DFT results

r²SCAN+rVV10 run on C16H20CoO10 (P-1) finished: hole eff. mass (4° from a) = 13 m₀
r²SCAN+rVV10 run on C12H8Cu2N4S3 (P2/c) finished: effective mass of holes in the b direction = 2.1 m₀, hole eff. mass (2° from a) = 11 m₀
DFT-r2SCAN run on CuCs2F6 (I4/mmm) finished: m_h (∥ ab) = 15 m₀
r²SCAN+rVV10 run on Cd2Rb2Te2S (C2/m) finished: effective mass of holes in the b direction = 0.33 m₀, m* of holes at 9° from the normal to (001) = 2.9 m₀, hole eff. mass (9° from a) = 4.5 m₀
r²SCAN+rVV10 run on CaTlRbBr4 (I4mm) finished: m_h (∥ ab) = 6.1 m₀, hole eff. mass (c direction) = 2.0 m₀
r²SCAN+rVV10 run on C20H13Br2P (P-1) finished: hole mass m_h at 6° off the b-axis = 5.0 m₀, hole effective mass at 19° from the a* axis = 19 m₀, m* of holes at 8° from the normal to (001) = 27 m₀
r²SCAN+U+rVV10 run on Tl3MnCl5 (I4/mcm) finished: m_h (∥ ab) = 0.76 m₀, hole eff. mass (c direction) = 35 m₀
r²SCAN+rVV10 run on ThCuFrS3 (Cmcm) finished: hole mass along the a-axis = 1.1 m₀, hole eff. mass (c direction) = 3.2 m₀, effective mass of holes in the b direction = 5.3 m₀
DFT-r2SCAN run on MgZr4(PO4)6 (Pc) finished: effective mass of holes in the b direction = 24 m₀, hole eff. mass (11° from a) = 26 m₀, m* of holes at 11° from the normal to (001) = 32 m₀
DFT-r2SCAN run on SrB5O7F3 (Cmc21) finished: hole eff. mass (c direction) = 1.7 m₀, hole mass along the a-axis = 9.9 m₀, effective mass of holes in the b direction = 22 m₀
r²SCAN+U run on FeMgGe2O6 (C2/c) finished: hole eff. mass (c direction) = 4.0 m₀
r²SCAN+rVV10 run on CuCsIF (P3m1) finished: m_h (∥ ab) = 0.82 m₀
DFT-r2SCAN run on NiK2P2 (Cmcm) finished: hole eff. mass (c direction) = 0.39 m₀
r²SCAN+rVV10 run on Li2ZnAt4 (I-42m) finished: m_h (∥ ab) = 1.4 m₀, hole eff. mass (c direction) = 1.3 m₀
r²SCAN+rVV10 run on C6H6FN (Pca21) finished: hole eff. mass (c direction) = 1.7 m₀, effective mass of holes in the b direction = 3.6 m₀, hole mass along the a-axis = 16 m₀
r²SCAN+rVV10 run on C12H17NO3 (P-1) finished: effective mass of holes in a direction inclined at 16° to [110] = 46 m₀
r²SCAN+rVV10 run on SiS2 (C2) finished: hole eff. mass (11° from a) = 1.1 m₀, effective mass of holes in the b direction = 1.8 m₀, m* of holes at 11° from the normal to (001) = 3.5 m₀
DFT-r2SCAN run on Dy2ZnS4 (Pnma) finished: hole mass along the a-axis = 0.62 m₀, effective mass of holes in the b direction = 1.0 m₀, hole eff. mass (c direction) = 1.1 m₀
r²SCAN+rVV10 run on ThLi2K2Te4 (C2/m) finished: effective mass of holes in the b direction = 0.69 m₀, effective mass of holes in a direction inclined at 20° to [10−1] = 1.1 m₀, effective mass of holes in a direction inclined at 19° to [101] = 1.9 m₀
DFT-r2SCAN run on PbNbP2O8 (C2/m) finished: effective mass of holes in the b direction = 6.3 m₀, hole eff. mass (2° from c) = 34 m₀
r²SCAN+U+rVV10 run on KCoBr2F (P21/m) finished: effective mass of holes in the b direction = 3.7 m₀, m* of holes at 15° from the normal to (001) = 20 m₀
r²SCAN+rVV10 run on CrZn2Cs2Te4 (C2/m) finished: hole effective mass at 3° from the a* axis = 3.1 m₀, hole eff. mass (3° from c) = 15 m₀, effective mass of holes in the b direction = 16 m₀
r²SCAN+rVV10 run on Na5KSe3 (Cmcm) finished: hole mass along the a-axis = 1.7 m₀, effective mass of holes in the b direction = 3.1 m₀, hole eff. mass (c direction) = 3.6 m₀
r²SCAN+rVV10 run on C8H15B9O2Ru (P21) finished: effective mass of holes in the b direction = 10 m₀